Calculated properties

When HfTiVN3 (P-3m1, trigonal) (P-3m1 order with 33% unlike pairs) is calculated with DFT (PBE), the density of states within about 0.4 eV of the Fermi level is 0.519 states/eV per atom.

When LiZn (I41/amd, tetragonal) is calculated with DFT (PBE), the density of states within about 0.4 eV of the Fermi level is 0.305 states/eV per atom.

When Ti8C5 (R-3m) (+1.5% uniaxial strain along [0001]) is calculated with DFT (PBEsol), the density of states within about 0.4 eV of the Fermi level is 0.516 states/eV per atom.

When CaMg9Co2 (P6/mmm) is calculated with DFT-LDA, the density of states within about 0.4 eV of the Fermi level is 0.705 states/eV per atom.

When CaMg4Y (P-6m2, hexagonal) (-1.6% biaxial strain in the (0001) plane) is calculated with r2SCAN meta-GGA, the density of states within about 0.4 eV of the Fermi level is 0.713 states/eV per atom.

We ran rSCAN on Hf5N5O2 (C2/m, monoclinic) (+1.6% biaxial strain in the (001) plane) and found that its density of states within about 0.4 eV of the Fermi level is 0.104 states/eV per atom, its energy relative to the unstrained cell is 10.19 meV/atom and its mean in-plane stress, positive in tension is 8.888 GPa.

When Pt5Al3 (Pbam, orthorhombic) (-2.4% biaxial strain in the (001) plane) is calculated with DFT (PBEsol), the density of states within about 0.4 eV of the Fermi level is 0.288 states/eV per atom, the energy relative to the unstrained cell is 15.25 meV/atom and the mean in-plane stress, positive in tension is -7.242 GPa.

When MgMn2Se4 (Fd-3m) (spins alternating (001) planes) is calculated with DFT-LDA, the density of states within about 0.4 eV of the Fermi level is 0.760 states/eV per atom, the largest spin moment on one atom is 2.598 μB and the energy relative to the ferromagnetic start is -25.31 meV per Mn atom.

When VSbO3 (P4mm, tetragonal) is calculated with DFT-LDA (remark: not the ground state), the density of states within about 0.4 eV of the Fermi level is 0.587 states/eV per atom and the largest spin moment on one atom is 1.158 μB.

We ran r²SCAN+D3(BJ) on NbW3S8 (Imm2, orthorhombic) (-3% biaxial strain in the (010) plane) and found that its density of states within about 0.4 eV of the Fermi level is 0.262 states/eV per atom, its energy relative to the unstrained cell is 32.52 meV/atom and its mean in-plane stress, positive in tension is -9.871 GPa.

We ran DFT (PBE) on FePt2Ni9 (P4/mmm, tetragonal) and found that its density of states within about 0.4 eV of the Fermi level is 1.212 states/eV per atom, its spin polarisation near the Fermi level is -54.45 % and its largest spin moment on one atom is 2.809 μB.

We ran AM05 on IrPtCo2Cu2 (P3m1, trigonal) and found that its density of states within about 0.4 eV of the Fermi level is 0.981 states/eV per atom, its spin polarisation near the Fermi level is -46.60 % and its largest spin moment on one atom is 1.824 μB.

When ordered W0.75Mo0.25Si2 (C2/m, monoclinic) (at 8 GPa) is calculated with DFT (PBE), the density of states within about 0.4 eV of the Fermi level is 0.125 states/eV per atom.

When Ni7Si4 (P-6m2, hexagonal) (-0.5% biaxial strain in the (0001) plane) is calculated with DFT (PBEsol), the density of states within about 0.4 eV of the Fermi level is 0.472 states/eV per atom, the energy relative to the unstrained cell is 0.946 meV/atom and the mean in-plane stress, positive in tension is -2.481 GPa.

When ordered PtGe0.375Si0.625 (Pm, monoclinic) is calculated with r2SCAN meta-GGA, the density of states within about 0.4 eV of the Fermi level is 0.257 states/eV per atom.

We ran DFT (PBEsol) on Ru3MnO8 (C2/m, monoclinic) (+3% biaxial strain in the (001) plane) and found that its density of states within about 0.4 eV of the Fermi level is 0.603 states/eV per atom, its spin polarisation near the Fermi level is 3.24 % and its largest spin moment on one atom is 2.581 μB.

When W2Zr2Se7Te (P3m1) is calculated with r²SCAN+rVV10, the density of states within about 0.4 eV of the Fermi level is 0.264 states/eV per atom.

When Zr2TaCo3 (Cm, monoclinic) (on the lattice of Ti2TaCo3) is calculated with r2SCAN meta-GGA, the density of states within about 0.4 eV of the Fermi level is 0.718 states/eV per atom.

When Hf2Ti2AlN3 (P63/mmc) is calculated with r2SCAN meta-GGA, the density of states within about 0.4 eV of the Fermi level is 0.265 states/eV per atom.

When Mo3WSi8 (Immm) (+1% biaxial strain in the (010) plane) is calculated with DFT (PBE), the density of states within about 0.4 eV of the Fermi level is 0.125 states/eV per atom, the energy relative to the unstrained cell is 3.776 meV/atom and the mean in-plane stress, positive in tension is 4.595 GPa.

We ran vdW-DF-cx on ordered In0.5Ga0.5Te (P4/ncc, tetragonal) and found that its density of states within about 0.4 eV of the Fermi level is 0.115 states/eV per atom.

When La3TiAl2O9 (Cmmm, orthorhombic) is calculated with r2SCAN meta-GGA, the density of states within about 0.4 eV of the Fermi level is 0.187 states/eV per atom, the spin polarisation near the Fermi level is 60.50 % and the largest spin moment on one atom is 0.705 μB.

When YCu4Al8 (I4/mmm) (+3% biaxial strain in the (001) plane, other dimensions held) is calculated with DFT (PBEsol), the density of states within about 0.4 eV of the Fermi level is 0.293 states/eV per atom, the energy relative to the unstrained cell is 20.07 meV/atom and the mean in-plane stress, positive in tension is 6.843 GPa.

We ran r2SCAN meta-GGA on RbTe2Se6 (R-3m) (at 1 GPa) and found that its density of states within about 0.4 eV of the Fermi level is 0.451 states/eV per atom.